Within rev-vdW-DF2, the CHCCCH2CHCO* fragmentation step giving CHCH2CCCH* + CO* on an Rh(211) slab (remark: not checked against measurements) is found to have a reaction energy with each species adsorbed separately of -0.61 eV.

Within PBEsol on r2SCAN geometries, Al_{i} in cubic NTi [Fm-3m, no. 225] (remark: not checked against measurements) is found to have a dissolution energy of Al, referenced to bulk Al of 8.15 eV.

Within r2SCAN + Boltzmann transport with a constant relaxation time, shandite-type Pb2Pd3Se2 (r²SCAN geometry) (remark: this method missed its lab check on Hall coefficients for a constant mean free path; the mean Hall coefficient's sign depends on the scattering that is assumed) is found to have an ordinary low-field Hall coefficient RH for B ∥ a at 295 K (negative for electrons) of -18.5 ×10⁻¹⁰ m³/C, a low-field ordinary RH (295 K, H ∥ c) of -1.09 ×10⁻¹⁰ m³/C and an ordinary Hall effect (OHE) coefficient averaged over orientations at 295 K (weak field, negative for electrons) of -12.7 ×10⁻¹⁰ m³/C.

Within transition-state theory on r2SCAN+rVV10, the reaction CoCp(CO)2 → CoC7H5O2* (in which the surface's Si-N bond parts; CoCp(CO)2 = dicarbonyl(cyclopentadienyl)cobalt) on a-Si3N4 with 4.3 NH2/nm² and 4.3 NH/nm² (1.16 nm² surface unit cell, gas-phase pressure of 10 Pa) (remark: this method missed its lab check on sticking probabilities; its edge-sharing tetrahedra may be unusually reactive; one patch of a glass that a learned potential made; the slab has a lower form; with estimated vibrations) is found to have a log10(ν / s⁻¹) of the reaction out of the adsorbed state at 250 °C of 10.7 and a lg(k/s⁻¹) for the reaction starting from the adsorbed state, 250 °C of -4.0.